DFT results

At the r2SCAN+U level, LaY3Cr4O12 [Pm, monoclinic] shows an energy above the ground-state hull of 13 meV/atom and a volumetric mass density of 5.97 g/cm³.
According to DFT (r2SCAN), Zr2Au3 [P4/nmm, tetragonal] has an unscreened free-carrier plasma energy ħω_p of 3.03 eV, a smallest principal Drude plasma energy ħω_p of 1.68 eV, a lowest bulk plasmon energy of 12.45 eV, a solar absorptance at zero transmittance of 48 %, a visible light transmission (VLT) through a 10 nm film of 19 % and a width of the photon-energy range with hyperbolic dispersion of 0.00 eV.
At the DFT (r2SCAN) level, La6Pd13Zn4 [Im-3m, cubic] shows a real relative permittivity (n² − k²) at 633 nm of -1.8 and an ε″(633 nm) of 17.
At the DFT (r2SCAN) level, CaPtGa2Al [Imm2] shows an occupation n_3p per Al atom of 2.1 and a centroid of the occupied Al 3p PDOS (EF = 0) of -3.73 eV.